DFT results

When CaGaY [#63] is calculated with r²SCAN, the states at the Fermi level is 0.64 per eV per atom.
As measured, B2Cr (P6/mmm) has a formation enthalpy of -130 kJ/mol (298 K). We ran r²SCAN on B2Cr [#194] and found that its formation energy is -0.34 eV/atom.
We ran r²SCAN on the 119Sn Mössbauer spectrum of CuIr2Sn4 [#166] and found that its mean isomer shift against CaSnO3 or SnO2 is 1.78 mm/s.
When Tb3MnB7 [Cmcm] is calculated with r²SCAN, the net moment without 4f moments is 0.00 μB per formula unit.
When C18H16FNO2 [#4] is calculated with r²SCAN+rVV10, the nearest neighbours (H–N) is 1.04 Å, the nearest neighbours (C–H) is 1.08 Å, the nearest neighbours (C–O) is 1.25 Å, the nearest neighbours (C–F) is 1.35 Å and the nearest neighbours (C–C) is 1.37 Å.
We ran r²SCAN on Cu2LiNpP2 [#164] and found that its net magnetic moment is 0.66 μB/atom.
When AmO3Pu [#62] is calculated with r²SCAN, the hole mass (along c) is 11 m_e, the hole mass (along b) is 16 m_e and the hole mass (along a) is 21 m_e.
We ran r²SCAN + spin-orbit coupling on Li3O6RhTl2 [#12] and found that its valence spin splitting is 0.00 meV, its valence spin splitting coefficient α is 0.00 eV Å, its conduction spin splitting is 0.00 meV and its conduction spin splitting coefficient α is 0.00 eV Å.